Computed values

| formula | space group | system | functional | *N₂ adsorption energy ΔE from r2SCAN [eV] |
|---|---|---|---|---|
| Y3Ga5O12 | Ia-3d | (110) surface | r2SCAN meta-GGA | -0.29 |